DFT results

formula	symmetry	case	functional	remark	mean electron effective mass [electron masses]
ordered Ga₀.₅Al₀.₅As	No. 156	-	revPBE+SOC	-	0.09
Zr3Si5C8	P3m1	+2% uniaxial strain along [0001]	RPBE	-	0.84
Y₂GeSiO₇	No. 12	-1% uniaxial strain along [100]	PBEsol	-	0.48
ordered InSe₀.₅S₀.₅	No. 187	-1% biaxial strain in the (0001) plane	vdW-DF-C09	-	0.10
GePH₆F	-	two-dimensional crystal	TPSS	-	0.62
ScAl₄GaN₆	No. 156	-	LDA	-	0.96
Sn₂Ge₂SSe₃	No. 6	-	r2SCAN	-	0.38
Sc₃Y₂Al₃N₈	No. 8	-2.4% biaxial strain in the (010) plane	PBE	-	0.39
Mg₄Zn₃O₇	No. 8	+3% uniaxial strain along [001]	PBEsol	-	0.27
InAlO₃	No. 161	+0.5% biaxial strain in the (11-20) plane	PBEsol	-	0.28
LuYGa₂O₆	No. 123	-	PBEsol	-	0.48
ordered MgSe₀.₄Te₀.₆	No. 119	-	RPBE	-	0.20
LiC	No. 71	+2% biaxial strain in the (001) plane	GLLB-SC	doubtful	0.80
GaS	No. 160	+2.4% uniaxial strain along [0001]	PBEsol+D3(BJ)	-	0.42
BaAl₂HfO₆	No. 155	-	PBE	-	0.55
CsRbSn₂Br₆	No. 123	-	LAK	-	0.18
ZnGe₃O₇	No. 5	-	PBEsol	-	0.26
Mg5ZnO6	P-3m1	-	LDA	-	0.42
TlO₄Cl	No. 216	+2.25% biaxial strain in the (110) plane	PBE	doubtful	0.79
Y3AlO6	R-3	-	LDA	-	1.92
ordered Cs₀.₆Na₀.₄Br	No. 139	-	r2SCAN	-	0.40
CdSn₃O₄	No. 99	-	LDA	-	0.93
ordered Si₀.₅Ge₂.₅N₄	No. 6	-	r2SCAN	-	0.29
MnZnS2	Cm	-	LDA	doubtful	1.08
Pb3SnTi2O9	Cmmm	-	LDA	-	1.16
Mg₄SnSiO₈	No. 216	+1.5% biaxial strain in the (001) plane	PBE	-	0.32
ordered In₀.₅Al₀.₅N	No. 160	+1.6% uniaxial strain along [0001]	revTPSS	doubtful: the gap is so narrow that the bands may be inverted	0.07
monoclinic HfO2	P21/c	at 6 GPa	WC	-	1.30
ordered Mg₀.₆Zn₀.₄S	No. 139	at 20 GPa	vdW-DF-cx	-	0.33
GeSi₂N₄	No. 6	-2.25% biaxial strain in the (010) plane	PBE	-	0.45
cubic perovskite NaTaO₃	-	at 16 GPa	LDA	-	0.36
ZrSiO₄	No. 187	-	r2SCAN	-	0.67